When Mg2CdZnO4 (space group No. 8) is calculated with MACE-MPA-0 (machine-learned potential) (remark: without LO-TO splitting), the highest zone-center phonon frequency is 516 cm⁻¹. We ran EAM (force field) on Zr4PtCu (space group I422) (remark: without LO-TO splitting) and found that its highest zone-center phonon frequency is 226 cm⁻¹.